Calculated properties

With r2SCAN+rVV10, we obtain for a free-standing 8-cation-layer (11-20) slab of hexagonal P-3m1 La2O3 (Miller indices referred to a 3.9 × 3.9 × 6.1 Å cell, 4 H2O adsorbed per 41 Å² surface cell on each side) (remark: not checked against measurements; some molecules are loosely bound and turn easily; sensitive to the arrangement of H) a mean length of the bonds from μ_3-OH to cations on the higher-vacuum-level face of 2.52 Å, a mean QTAIM charge of OH bonded to 3 cations at the surface with the higher vacuum energy level of -0.74 e, a mean length of the bonds from μ_4-OH to cations on the higher-vacuum-level face of 2.64 Å, a mean QTAIM charge of OH bonded to 4 cations at the surface with the higher vacuum energy level of -0.77 e, a mean Bader charge of H2O bound to no cations (at the face with the higher vacuum level) of -0.03 e and a mean bond distance of H2O attached to 1 cation on the side with the higher vacuum level of 2.52 Å.